Re (P63/mmc), Si on Re's site at the I2 stacking fault on (0001) by PBEsol on r²SCAN geometries (remark: not checked against measurements; the reference site may not be converged) → E_seg at the site nearest the fault plane, negative for binding 0.263 eV, minimum segregation energy among sites near the fault, negative if attractive 0.000 eV
a-InGaZnO4 (cooling rate 3 K/ps), O atom (bonded to 1 Ga and 3 Zn; 3.39 Å from the defect) at interstitial H (charge -1; as H on metal; nearest metals Zn at 1.6 Å, Zn at 1.7 Å, Ga at 2.7 Å, In at 2.9 Å and In at 3.3 Å) by HSE06 on r²SCAN geometries (remark: such values missed their lab check; a learned potential made the glass; usually not the lowest form at this charge) → oxygen-17 quadrupolar coupling C_Q -2.78 MHz
Ruddlesden-Popper phase Sr3Ti2O7 with 1 La-for-Sr and 1 Na-for-Sr substitutions per 2 formula units, lowest arrangement found, stress-free, space group P1, the ideal Ruddlesden-Popper cell's axes a ≤ b, single domain at 0 K and fixed strain by GGA-PBEsol (remark: the same calculation in r2SCAN+rVV10 missed its lab check; the cell is polar, so this may be a frozen ferroelectric's response) → large-signal permittivity along a over ±1 MV/cm 125, polarization change ΔP along a under 1 MV/cm applied in the dielectrically stiffer sense 9.69 μC/cm2, energy storage density at 1 MV/cm along the a axis, in the stiffer sense 4.55 J/cm³, P_ind at 1 MV/cm along the more polarizable of +a and −a 12.18 μC/cm2, capacitive energy density at an a-axis electric field of 1 MV/cm with the softer polarity 6.03 J/cm³
(-111) facet of monoclinic HfO2 hydroxylated to 2.3 terminal and 2.3 bridging OH sites per nm², band of the bend of OH bonded to Hf (one mode per cell) at the reacting site before the step OH* + aniline → NHPh* + H2O, cell area 1.3 nm² by rev-vdW-DF2 (remark: not checked against measurements) → IIR per cell (E ⊥ surface) 23 km/mol
gas-phase reaction CO → C + O by CCSD(T)//PBE0-D3(BJ) (remark: not checked against measurements) → ΔrH(298 K) 1059.3 kJ/mol
gas-phase electron-impact dissociative ionization ScCl3(AsH3) + e⁻ → Cl⁺ + ScCl2(AsH3) + 2e⁻ by B2GP-PLYP-D3(BJ)//ωB97X-D3(BJ) (remark: not checked against measurements) → Eth (thermochemical, 0 K) 18.30 eV
CHCHCHCH* fragmentation step giving CHCHCH* + CH* on a TiN(100) slab with an N/Ti mixed termination by harmonic transition-state theory on rev-vdW-DF2 (remark: this method missed its lab check on barriers) → log10 k_fwd (s⁻¹) at 200 °C -6.5, log10 k_fwd (s⁻¹) at 300 °C -3.3, log10 k_fwd (s⁻¹) at 400 °C -1.1, log10(k_rev/s⁻¹) at 300 °C, per site at unit coverages 8.6
Pt(CO)2⁻ formation from gaseous Pt(CO)2(NH3) by electron-induced dipolar dissociation with loss of NH3⁺ by ωB97M-V//ωB97X-D3(BJ) (remark: not checked against measurements) → Eth (thermochemical, 0 K) 9.74 eV
gas-phase dissociative electron attachment e⁻ + InMe3 → InMe2⁻ + CH3 by B2GP-PLYP-D3(BJ)//ωB97X-D3(BJ) (remark: not checked against measurements) → Eth (thermochemical, 0 K) 1.39 eV
bcc Mo(110) / Zr-terminated P6/mmm Zr4Al3(10-10) junction, stacking listed from the bottom, 12:3 coincidence supercell, up to 2.9% strain, close-packed rows aligned by r²SCAN + Landauer transport (remark: this method missed its lab check on sharp joins of pure metals; an idealized interface) → specific resistance 3.86 fΩ m², R̄ (incident from bottom Mo) 84.8 %, mean electron reflection probability, upper Zr4Al3 side 49.6 %, Landauer conductance per unit cross-sectional area 0.1742 ×10¹⁵ S/m²
*BH2N(CH3)2 → *BHN(CH3)2 + *H over Mo(111) by harmonic transition-state theory on rev-vdW-DF2 (remark: this method missed its lab check on barriers) → log10 k_fwd (s⁻¹) at 200 °C 12.0, log10 k_fwd (s⁻¹) at 300 °C 12.3, log10 k_fwd (s⁻¹) at 400 °C 12.5, log10(k_rev/s⁻¹) at 300 °C, per site at unit coverages 9.0, log10 of the reactive sticking coefficient at 300 °C 0.0
amorphous In-Ga oxide (In:Ga = 1:2), Ga atom (bonded to 5 O; 2.93 Å from the defect) at interstitial H (charge -1; as a hydroxyl; nearest metals Ga at 2.5 Å, In at 2.6 Å, Ga at 2.6 Å, In at 2.8 Å and Ga at 2.9 Å) by LAK on r²SCAN geometries (remark: such values missed their lab check; a learned potential made the glass; metals trap two of the electrons, and in HSE06 such forms are almost never as stable as charge +1; includes a lasting rearrangement of the glass) → ⁷¹Ga quadrupolar coupling constant C_Q 19.8 MHz